First-principles data

[r²SCAN+rVV10] cluster of 3 Ti atoms on the clean rutile TiO2(110) surface, most stable structure that is 3D or stands on the surface (remark: depends on the slab's thickness): shortest Ti-Ti bond length in the cluster = 2.62 Å, shortest distance to a surface O atom = 1.83 Å, sum of the Bader charges of the cluster atoms = 2.82 e, cluster-projected net spin moment, Hirshfeld scheme = 2.3 Bohr magnetons, adhesion energy relative to the free cluster frozen in its supported geometry (positive = bound) = 9.95 eV